Q: What does DFT (r2SCAN) give for CeCuGe2 [#63]?
A: The electron occupation of the 5d subshell per cerium atom is 2.2, the Ce 5d-band center vs. EF (occupied states) is -2.83 eV, the electron occupation of the 4f subshell per cerium atom is 1.2, the Ce 4f-band center vs. EF (occupied states) is -0.45 eV, the electron occupation of the 3d subshell per copper atom is 9.7 and the Cu 3d-band center vs. EF (occupied states) is -3.86 eV.

Q: What does r2SCAN+rVV10 give for C3H8NO5P [#14]?
A: The electron occupation of the 2p subshell per carbon atom is 2.6, the occupied C 2p band centre relative to the VBM is -4.78 eV, the electron occupation of the 1s subshell per hydrogen atom is 0.6, the occupied H 1s band centre relative to the VBM is -5.73 eV, the electron occupation of the 3p subshell per phosphorus atom is 1.3 and the occupied P 3p band centre relative to the VBM is -4.92 eV.

Task: estimate the r2SCAN+rVV10 result for C9H8N12O8 [#2].
Answer: electron occupation of the 2p subshell per nitrogen atom 3.0 and occupied N 2p band centre relative to the VBM -5.33 eV

Task: estimate the DFT (r2SCAN) result for NdAgP4O12 [P21/c].
Answer: electron occupation of the 4d subshell per silver atom 10, occupied Ag 4d band centre relative to the VBM -0.72 eV, electron occupation of the 5d subshell per neodymium atom 1.1, occupied Nd 5d band centre relative to the VBM -4.63 eV, electron occupation of the 3p subshell per phosphorus atom 1.1 and occupied P 3p band centre relative to the VBM -6.46 eV

Task: estimate the DFT (r2SCAN) result for Bi25GaO39 [P1].
Answer: electron occupation of the 6s subshell per bismuth atom 1.7, occupied Bi 6s band centre relative to the VBM -8.20 eV, electron occupation of the 6p subshell per bismuth atom 1.4, occupied Bi 6p band centre relative to the VBM -3.36 eV, electron occupation of the 4s subshell per gallium atom 0.5 and occupied Ga 4s band centre relative to the VBM -5.11 eV

Q: What does DFT (r2SCAN) give for Li3AmAs2 [P-3m1]?
A: The electron occupation of the 6d subshell per americium atom is 2.1, the electron occupation of the 5f subshell per americium atom is 6.6, the Am 5f-band center vs. EF (occupied states) is -0.59 eV, the electron occupation of the 4s subshell per arsenic atom is 1.5, the As 4s-band center vs. EF (occupied states) is -10.04 eV and the electron occupation of the 4p subshell per arsenic atom is 4.2.

Task: estimate the DFT (r2SCAN) result for La2YRh4Ge3 [#115].
Answer: electron occupation of the 5d subshell per lanthanum atom 2.0, La 5d-band center vs. EF (occupied states) -2.49 eV, electron occupation of the 4f subshell per lanthanum atom 0.2, La 4f-band center vs. EF (occupied states) -1.89 eV, electron occupation of the 4d subshell per yttrium atom 2.1 and Y 4d-band center vs. EF (occupied states) -2.51 eV

Q: What does DFT (r2SCAN) give for Sc2FeAgC [#123]?
A: The electron occupation of the 3d subshell per scandium atom is 1.8, the Sc 3d-band center vs. EF (occupied states) is -2.09 eV, the electron occupation of the 3d subshell per iron atom is 6.7, the Fe 3d-band center vs. EF (occupied states) is -2.35 eV, the electron occupation of the 4d subshell per silver atom is 9.7 and the Ag 4d-band center vs. EF (occupied states) is -5.16 eV.

Task: estimate the DFT (r2SCAN) result for MnPd4Sb [#12].
Answer: electron occupation of the 5p subshell per antimony atom 3.3 and Sb 5p-band center vs. EF (occupied states) -4.61 eV

Q: What does r2SCAN+U+rVV10 give for FeHfBr6 [#15]?
A: The electron occupation of the 3d subshell per iron atom is 6.2, the occupied Fe 3d band centre relative to the VBM is -3.56 eV, the electron occupation of the 5d subshell per hafnium atom is 2.5, the electron occupation of the 4p subshell per bromine atom is 5.4 and the occupied Br 4p band centre relative to the VBM is -2.05 eV.

Task: estimate the r2SCAN+rVV10 result for Cs3GaAs2 [#14].
Answer: electron occupation of the 5p subshell per cesium atom 5.9, occupied Cs 5p band centre relative to the VBM -9.56 eV, electron occupation of the 4s subshell per gallium atom 1.1, occupied Ga 4s band centre relative to the VBM -6.45 eV, electron occupation of the 4p subshell per gallium atom 2.0 and electron occupation of the 4s subshell per arsenic atom 1.6

Q: What does DFT (r2SCAN) give for Y6SnSi2 [Immm]?
A: The electron occupation of the 4d subshell per yttrium atom is 2.1, the Y 4d-band center vs. EF (occupied states) is -1.61 eV, the electron occupation of the 5s subshell per tin atom is 1.3, the Sn 5s-band center vs. EF (occupied states) is -7.69 eV, the electron occupation of the 5p subshell per tin atom is 3.1 and the Sn 5p-band center vs. EF (occupied states) is -2.36 eV.

Q: What does DFT (r2SCAN) give for CaZrIr2Al [#119]?
A: The electron occupation of the 4d subshell per zirconium atom is 3.1, the Zr 4d-band center vs. EF (occupied states) is -2.75 eV, the electron occupation of the 5d subshell per iridium atom is 8.2, the Ir 5d-band center vs. EF (occupied states) is -2.87 eV, the electron occupation of the 3p subshell per aluminum atom is 2.2 and the Al 3p-band center vs. EF (occupied states) is -3.28 eV.

Q: What does r2SCAN+rVV10 give for Cs4NaCe3Se8 [#166]?
A: The electron occupation of the 5p subshell per cesium atom is 6.0, the Cs 5p-band center vs. EF (occupied states) is -8.84 eV, the electron occupation of the 5d subshell per cerium atom is 2.0, the electron occupation of the 4f subshell per cerium atom is 1.0, the Ce 4f-band center vs. EF (occupied states) is -0.96 eV and the electron occupation of the 4p subshell per selenium atom is 4.8.

Q: What does DFT (r2SCAN) give for La3ScIn2 [#65]?
A: The electron occupation of the 5s subshell per indium atom is 1.2, the In 5s-band center vs. EF (occupied states) is -5.21 eV, the electron occupation of the 5p subshell per indium atom is 2.2 and the In 5p-band center vs. EF (occupied states) is -1.26 eV.

Q: What does r2SCAN+rVV10 give for C19H14BrNO5 [#4]?
A: The electron occupation of the 2p subshell per nitrogen atom is 1.9, the occupied N 2p band centre relative to the VBM is -7.96 eV, the electron occupation of the 4p subshell per bromine atom is 5.0 and the occupied Br 4p band centre relative to the VBM is -2.03 eV.

Q: What does DFT (r2SCAN) give for LaSF [#194]?
A: The electron occupation of the 5d subshell per lanthanum atom is 1.3, the occupied La 5d band centre relative to the VBM is -2.74 eV, the electron occupation of the 4f subshell per lanthanum atom is 0.2, the occupied La 4f band centre relative to the VBM is -1.55 eV, the electron occupation of the 3p subshell per sulfur atom is 4.7 and the occupied S 3p band centre relative to the VBM is -0.96 eV.

Q: What does r2SCAN+rVV10 give for La6Sn2ON [#225]?
A: The electron occupation of the 5d subshell per lanthanum atom is 2.0, the La 5d-band center vs. EF (occupied states) is -2.07 eV, the electron occupation of the 4f subshell per lanthanum atom is 0.2, the La 4f-band center vs. EF (occupied states) is -2.05 eV, the electron occupation of the 5s subshell per tin atom is 1.4 and the Sn 5s-band center vs. EF (occupied states) is -7.32 eV.

Q: What does r2SCAN+rVV10 give for Ba4TiAs4 [#137]?
A: The electron occupation of the 4p subshell per arsenic atom is 4.6 and the occupied As 4p band centre relative to the VBM is -1.36 eV.

Task: estimate the r2SCAN+rVV10 result for Tl3GdBr6 [#5].
Answer: electron occupation of the 4p subshell per bromine atom 5.4 and occupied Br 4p band centre relative to the VBM -1.70 eV

Task: estimate the DFT (r2SCAN) result for Hf2Pt2Sn [#127].
Answer: electron occupation of the 5p subshell per tin atom 2.9 and Sn 5p-band center vs. EF (occupied states) -3.78 eV

Q: What does DFT (r2SCAN) give for NiIrGe [#62]?
A: The electron occupation of the 4p subshell per germanium atom is 2.9 and the Ge 4p-band center vs. EF (occupied states) is -5.19 eV.

Task: estimate the DFT (r2SCAN) result for Y4Cu3Ga [#25].
Answer: electron occupation of the 4p subshell per gallium atom 2.6 and Ga 4p-band center vs. EF (occupied states) -1.86 eV

Q: What does DFT (r2SCAN) give for LiTaO3 [#63]?
A: The electron occupation of the 5d subshell per tantalum atom is 2.3, the occupied Ta 5d band centre relative to the VBM is -3.70 eV, the electron occupation of the 2p subshell per oxygen atom is 5.0 and the occupied O 2p band centre relative to the VBM is -2.24 eV.

Task: estimate the r2SCAN+U result for cubic perovskite PbMnO3.
Answer: electron occupation of the 6s subshell per lead atom 1.8, Pb 6s-band center vs. EF (occupied states) -5.59 eV, electron occupation of the 6p subshell per lead atom 0.9, Pb 6p-band center vs. EF (occupied states) -3.54 eV, electron occupation of the 3d subshell per manganese atom 4.8 and Mn 3d-band center vs. EF (occupied states) -4.37 eV

Task: estimate the DFT (r2SCAN) result for Rh3Ge2 [Cmcm].
Answer: electron occupation of the 4d subshell per rhodium atom 8.4, Rh 4d-band center vs. EF (occupied states) -2.81 eV, electron occupation of the 4s subshell per germanium atom 1.4, Ge 4s-band center vs. EF (occupied states) -9.62 eV, electron occupation of the 4p subshell per germanium atom 2.6 and Ge 4p-band center vs. EF (occupied states) -4.26 eV

Task: estimate the DFT (r2SCAN) result for Ca2TaIr4Ge3 [#115].
Answer: electron occupation of the 5d subshell per tantalum atom 3.9, Ta 5d-band center vs. EF (occupied states) -3.31 eV, electron occupation of the 5d subshell per iridium atom 8.2, Ir 5d-band center vs. EF (occupied states) -3.25 eV, electron occupation of the 4s subshell per germanium atom 1.4 and Ge 4s-band center vs. EF (occupied states) -9.74 eV

Task: estimate the r2SCAN+rVV10 result for RbAgZrTe2S [#11].
Answer: electron occupation of the 4p subshell per rubidium atom 6.0, occupied Rb 4p band centre relative to the VBM -11.93 eV, electron occupation of the 4d subshell per silver atom 9.8, occupied Ag 4d band centre relative to the VBM -4.79 eV, electron occupation of the 4d subshell per zirconium atom 2.7 and electron occupation of the 5s subshell per tellurium atom 1.8

Task: estimate the r2SCAN+rVV10 result for Sc6Sb5Te [#12].
Answer: electron occupation of the 5s subshell per tellurium atom 1.7, Te 5s-band center vs. EF (occupied states) -12.53 eV, electron occupation of the 5p subshell per tellurium atom 4.7 and Te 5p-band center vs. EF (occupied states) -4.11 eV

Q: What does DFT (r2SCAN) give for Fr2KGa3F12 [R-3m]?
A: The electron occupation of the 3p subshell per potassium atom is 6.0, the occupied K 3p band centre relative to the VBM is -8.83 eV, the electron occupation of the 4s subshell per gallium atom is 0.4, the occupied Ga 4s band centre relative to the VBM is -5.01 eV, the electron occupation of the 4p subshell per gallium atom is 0.6 and the occupied Ga 4p band centre relative to the VBM is -3.00 eV.

Task: estimate the DFT (r2SCAN) result for Y2ScIr4Ga3 [#115].
Answer: electron occupation of the 4s subshell per gallium atom 1.2, Ga 4s-band center vs. EF (occupied states) -7.23 eV, electron occupation of the 4p subshell per gallium atom 2.3 and Ga 4p-band center vs. EF (occupied states) -3.30 eV

Task: estimate the DFT (r2SCAN) result for YIrIn2 [#63].
Answer: electron occupation of the 5p subshell per indium atom 2.2 and In 5p-band center vs. EF (occupied states) -3.13 eV